RPBE ΔSCF on r2SCAN+rVV10 geometries gives a surface Mo atom (bonded to 10 Mo, and to O of the adsorbate; 0.2 Å above the adsorbate-free surface's top heavy atom; one of 3 alike) beside intact adsorbed Hf(OEt)4 on clean Mo(110) (θ = 0.65 nm⁻²) (remark: its lab check passed, but had no case like this) a Mo 3d5/2 BE (vs. E_F, one-point calibration to experiment) of 227.93 eV and an E_B(Mo 3d5/2) − E_B(substrate Mo 3d5/2) of 0.03 eV.